Simulation summary

formula; functional; valence offset (film less substrate) [eV]; conduction offset (film less substrate) [eV]
barium telluride (100)/dicalcium germanide (001) interface; r2SCAN+rVV10 with HSE06 band edges; -1.97; -0.617
strontium peroxide (001)/barium peroxide (001) interface; r2SCAN+rVV10 with HSE06 band edges; -0.292; 0.556
aluminum nitride (10-10)/tin dioxide (100) interface; r2SCAN+rVV10 with HSE06 band edges; 0.514; 3.30
aluminum fluoride (01-12)/ferroelectric orthorhombic zirconia (110) interface; r2SCAN+rVV10 with HSE06 band edges; -4.58; 0.663